optB88-vdW run on MgBeZn₂S₄ [R3m], neutral Va_Zn center (site 1 of 2), 32-atom cell, μi = μi(pure element) (remark: doubtful: it includes the strain energy of another functional's geometry) finished: formation energy = 3.87 eV